First-principles data

Calculations on SnPtSe2S2 in P21/m (2 + 2 superlattice) with rev-vdW-DF2 yield a ΔE<sub>f</sub> of -0.4 eV/atom. With DFT (PBEsol), we obtain for ZnHgS2 in P3m1 a ΔE<sub>f</sub> of -0.5 eV/atom.